Compound	Space group	Case	Method	Result
CaMgV4O10	Amm2	-	PBEsol	largest atomic spin magnetic moment 0.748 Bohr magnetons
FeGeOS	P4/nmm	-	HSE06	largest atomic spin magnetic moment 3.635 Bohr magnetons
Rb2VBr5	I4mm	-1.6% uniaxial strain along [001]	PBEsol+SOC	largest atomic spin magnetic moment 1.887 Bohr magnetons; largest single-atom μ<sub>orb</sub> (magnitude) 0.182 Bohr magnetons
Rb3RhO4	I4/mmm	on the lattice of Cs3RhO4	r2SCAN	largest atomic spin magnetic moment 0.935 Bohr magnetons
C<sub>16</sub>H<sub>28</sub>CuN<sub>2</sub>O<sub>2</sub>	C2/c	-2.25% biaxial strain in the (100) plane	LDA+U	largest atomic spin magnetic moment 0.589 Bohr magnetons
MoSbF<sub>6</sub>	R-3	-	r²SCANh	largest atomic spin magnetic moment 2.607 Bohr magnetons
CsRbCdNiF6	F-43m	spins alternating (001) planes	LDA	largest atomic spin magnetic moment 1.633 Bohr magnetons
NaPuCO5	P63/mmc	(11-20) in-plane biaxial strain of +1.2%	PBE0	largest atomic spin magnetic moment 2.432 Bohr magnetons